First-principles data

compound; case; functional; remark; mean energy Ed − Ev of the Y-derived d level within the conduction band [eV]; bottom of the Y d level in the conduction band, measured from the valence band maximum [eV]; highest energy of the Y d manifold in the CB relative to the VB edge [eV]; proportion of states occupied in the conduction-band Y d level [%]; dopant (Y) contribution to the Y d level within the conduction band (CB) [%]
F-43m InSb host with yttrium incorporated at 3.12% of the indium lattice positions (4.5×10²⁰ cm⁻³); periodic impurity array (q = 0), undoped r2SCAN+rVV10 latt. params., w/o SOC; HSE06 on r2SCAN geometries; not checked against measurements; 1.83; 1.83; 1.83; 0.0; 29